Computed values

crystal  space group  case  theory  remark  result
scheelite-type calcium molybdate  -  Sc dopant on a Ca site (Sc_Ca), site fraction 1/8  DFT (LDA)  doubtful  total magnetic moment per cell 0.344 Bohr magnetons; maximum site-projected spin moment 0.115 Bohr magnetons
Ba2Pb2HfZr3O12  P-4m2  -  DFT-PBEsol  doubtful: the cell and its end members may not have kept one structure  BaPbHf2O6–BaPbZr2O6 mixing energy (Fm-3m endmembers as reference) -0.045 meV per atom